First-principles data

r2SCAN meta-GGA gives V5ZrC6 [P4/mmm] a density of states within about 0.4 eV of the Fermi energy of 0.560 states/eV per atom.
MACE-MPA-0 (machine-learned potential) predicts that MnV3Hf2 [R-3m] has a shear modulus (VRH average) of 53.31 GPa, a Hill-averaged Young's modulus of 144.1 GPa, an elastic tensor component C11 of 224.7 GPa, an elastic tensor component C12 of 118.3 GPa, an elastic tensor component C13 of 129.1 GPa and an elastic tensor component C33 of 257.1 GPa.
r2SCAN meta-GGA gives GaAgI4 [I-4] (at 3 GPa) a calculated bandgap of 2.35 eV.
r2SCAN meta-GGA predicts that ZnLaSi [P63/mmc] has an intrinsic resistivity at 300 K of 54.6 μΩ-cm.